First-principles data

LC-ωPBE-D3(BJ)/SMD//B3LYP-D4 predicts that H3PO4-assisted hydrolysis of the Si–N bond in the silicon nitride cluster model Si(NHSiH3)F2-NHSiH3 in aqueous solution (3 further explicit waters, etchant at 1 mol/L, associative path) (remark: this method missed its lab check; the change with temperature is unreliable; ωB97M-V's Si-N barriers are far below those from measured etch rates) has a log10 of the Eyring rate constant per bond (s⁻¹) at 80 °C and 1 M etchant of 2.6 and a log10 of the Eyring rate constant per bond (s⁻¹) at 160 °C and 1 M etchant of 4.6.

CCSD(T)//ωB97X-D3(BJ) predicts that the gas-phase ion-pair dissociation e⁻ + InCl3(CO) → InCl2(CO)⁺ + Cl⁻ + e⁻ (remark: not checked against measurements) has an Eth (thermochemical, 0 K) of 7.94 eV.